Within r2SCAN+rVV10, InSn2Bi (space group P4/mmm) is found to have a shear modulus of elasticity of 10.4 GPa, a Young's modulus of 29.3 GPa, a Poisson coefficient of 0.40, a theoretical density of 8.41 g/cc, a bulk modulus of 49.2 GPa and a Ranganathan–Ostoja-Starzewski anisotropy index of 1.6.

SnNiGd (space group Pnma, orthorhombic) was studied in r2SCAN, where its shear modulus of elasticity equals 43.5 GPa, its Young's modulus equals 113 GPa, its Poisson coefficient equals 0.30, its theoretical density equals 8.97 g/cc, its bulk modulus equals 92.0 GPa and its Ranganathan–Ostoja-Starzewski anisotropy index equals 0.48.

Within r2SCAN+rVV10, C12H12CdCl2N2O2 (space group P-1) is found to have a shear modulus of elasticity of 12.9 GPa, a Young's modulus of 32.7 GPa, a Poisson coefficient of 0.27, a theoretical density of 2.24 g/cc, a bulk modulus of 21.4 GPa and a Ranganathan–Ostoja-Starzewski anisotropy index of 2.6.

Within r2SCAN+rVV10, AlMgAg2Se4 (space group I-4, tetragonal) is found to have a shear modulus of elasticity of 9.5 GPa, a Young's modulus of 27.0 GPa, a Poisson coefficient of 0.42, a theoretical density of 4.81 g/cc, a bulk modulus of 55.7 GPa and a Ranganathan–Ostoja-Starzewski anisotropy index of 1.6.

Within r2SCAN, DyCuSn (space group P63/mmc) is found to have a shear modulus of elasticity of 50.2 GPa, a Young's modulus of 125 GPa, a Poisson coefficient of 0.25, a theoretical density of 8.83 g/cc, a bulk modulus of 77.0 GPa and a Ranganathan–Ostoja-Starzewski anisotropy index of 0.47.

Within r2SCAN, PdPtAl2 (space group P21) is found to have a shear modulus of elasticity of 81.4 GPa, a Young's modulus of 213 GPa, a Poisson coefficient of 0.31, a theoretical density of 10.2 g/cc, a bulk modulus of 185 GPa and a Ranganathan–Ostoja-Starzewski anisotropy index of 0.02.

Within r2SCAN, AuCrTi2 (space group P4/mmm, tetragonal) is found to have a shear modulus of elasticity of 51.3 GPa, a Young's modulus of 137 GPa, a Poisson coefficient of 0.33, a theoretical density of 9.30 g/cc, a bulk modulus of 138 GPa and a Ranganathan–Ostoja-Starzewski anisotropy index of 0.30.

Ga3Sr3Si2 (space group Cmcm, orthorhombic) was studied in r2SCAN, where its shear modulus of elasticity equals 35.5 GPa, its Young's modulus equals 85.5 GPa, its Poisson coefficient equals 0.20, its theoretical density equals 4.28 g/cc, its bulk modulus equals 47.9 GPa and its Ranganathan–Ostoja-Starzewski anisotropy index equals 0.17.

UCa2Tl3Te6 (space group C2/m, monoclinic) was studied in r2SCAN+rVV10, where its shear modulus of elasticity equals 17.5 GPa, its Young's modulus equals 44.3 GPa, its Poisson coefficient equals 0.27, its theoretical density equals 6.79 g/cc, its bulk modulus equals 31.6 GPa and its Ranganathan–Ostoja-Starzewski anisotropy index equals 1.6.

Within r2SCAN+rVV10, Ba2PH (space group P21/c, monoclinic) is found to have a shear modulus of elasticity of 18.4 GPa, a Young's modulus of 46.4 GPa, a Poisson coefficient of 0.26, a theoretical density of 4.36 g/cc, a bulk modulus of 31.4 GPa and a Ranganathan–Ostoja-Starzewski anisotropy index of 0.50.

Within r2SCAN, VUNaO6 (space group P21/c, monoclinic) is found to have a shear modulus of elasticity of 21.4 GPa, a Young's modulus of 53.4 GPa, a Poisson coefficient of 0.25, a theoretical density of 5.21 g/cc, a bulk modulus of 15.3 GPa and a Ranganathan–Ostoja-Starzewski anisotropy index of 8.5.

Bi2Au3K3 (space group R-3m, rhombohedral) was studied in r2SCAN+rVV10, where its shear modulus of elasticity equals 11.9 GPa, its Young's modulus equals 30.7 GPa, its Poisson coefficient equals 0.29, its theoretical density equals 7.78 g/cc, its bulk modulus equals 24.3 GPa and its Ranganathan–Ostoja-Starzewski anisotropy index equals 0.91.

Sr6RhPt (space group P-31c) was studied in r2SCAN, where its shear modulus of elasticity equals 12.0 GPa, its Young's modulus equals 30.1 GPa, its Poisson coefficient equals 0.26, its theoretical density equals 4.10 g/cc, its bulk modulus equals 20.5 GPa and its Ranganathan–Ostoja-Starzewski anisotropy index equals 0.05.

Within r2SCAN, AuTa4SiC2 (space group P-6m2, hexagonal) is found to have a shear modulus of elasticity of 105 GPa, a Young's modulus of 273 GPa, a Poisson coefficient of 0.31, a theoretical density of 14.2 g/cc, a bulk modulus of 234 GPa and a Ranganathan–Ostoja-Starzewski anisotropy index of 0.13.

Ba2CsBr5 (space group P21/c, monoclinic) was studied in r2SCAN+rVV10, where its shear modulus of elasticity equals 10.0 GPa, its Young's modulus equals 25.6 GPa, its Poisson coefficient equals 0.29, its theoretical density equals 4.56 g/cc, its bulk modulus equals 19.5 GPa and its Ranganathan–Ostoja-Starzewski anisotropy index equals 0.29. Experimentally, Ba2CsBr5 (P21/c) has a density of 4.48 g/cm³ (single crystal, Eu-doped).

Within r2SCAN+U, perovskite terbium manganite is found to have a shear modulus of elasticity of 78.9 GPa, a Young's modulus of 206 GPa, a Poisson coefficient of 0.30, a theoretical density of 7.60 g/cc, a bulk modulus of 172 GPa and a Ranganathan–Ostoja-Starzewski anisotropy index of 0.27. As measured, TbMnO3 (Pnma) has a bulk modulus of 188 GPa (orthorhombic, 298 K, Birch-Murnaghan fit, K0' free, high-pressure synchrotron XRD).

SnRb2I2Br4 (space group I4/m, tetragonal) was studied in r2SCAN+rVV10, where its shear modulus of elasticity equals 5.9 GPa, its Young's modulus equals 15.5 GPa, its Poisson coefficient equals 0.32, its theoretical density equals 4.41 g/cc, its bulk modulus equals 14.6 GPa and its Ranganathan–Ostoja-Starzewski anisotropy index equals 0.63.

GaBa2SbO6 (space group Fm-3m, cubic) was studied in r2SCAN, where its shear modulus of elasticity equals 90.1 GPa, its Young's modulus equals 227 GPa, its Poisson coefficient equals 0.26, its theoretical density equals 7.13 g/cc, its bulk modulus equals 159 GPa and its Ranganathan–Ostoja-Starzewski anisotropy index equals 0.86.

Within r2SCAN+rVV10, C13H10ClNO (space group P-1, triclinic) is found to have a shear modulus of elasticity of 7.7 GPa, a Young's modulus of 19.5 GPa, a Poisson coefficient of 0.26, a theoretical density of 1.53 g/cc, a bulk modulus of 12.7 GPa and a Ranganathan–Ostoja-Starzewski anisotropy index of 2.5.

Within r2SCAN+rVV10, C22H28K2O14 (space group P-1, triclinic) is found to have a shear modulus of elasticity of 8.8 GPa, a Young's modulus of 23.3 GPa, a Poisson coefficient of 0.32, a theoretical density of 1.59 g/cc, a bulk modulus of 18.4 GPa and a Ranganathan–Ostoja-Starzewski anisotropy index of 2.9.

ZnEuSbF (space group P4/nmm, tetragonal) was studied in r2SCAN, where its shear modulus of elasticity equals 22.4 GPa, its Young's modulus equals 59.0 GPa, its Poisson coefficient equals 0.31, its theoretical density equals 6.99 g/cc, its bulk modulus equals 51.5 GPa and its Ranganathan–Ostoja-Starzewski anisotropy index equals 0.72.

KI2 (space group C2/m) was studied in r2SCAN+rVV10, where its shear modulus of elasticity equals 4.9 GPa, its Young's modulus equals 12.7 GPa, its Poisson coefficient equals 0.30, its theoretical density equals 3.54 g/cc, its bulk modulus equals 10.6 GPa and its Ranganathan–Ostoja-Starzewski anisotropy index equals 3.9.

Within r2SCAN, CrMg2CaN4 (space group Pmn21, orthorhombic) is found to have a shear modulus of elasticity of 49.5 GPa, a Young's modulus of 131 GPa, a Poisson coefficient of 0.32, a theoretical density of 3.13 g/cc, a bulk modulus of 118 GPa and a Ranganathan–Ostoja-Starzewski anisotropy index of 0.74.

Within r2SCAN, ThAu2 (space group P6/mmm) is found to have a shear modulus of elasticity of 35.4 GPa, a Young's modulus of 96.3 GPa, a Poisson coefficient of 0.36, a theoretical density of 15.2 g/cc, a bulk modulus of 108 GPa and a Ranganathan–Ostoja-Starzewski anisotropy index of 0.34.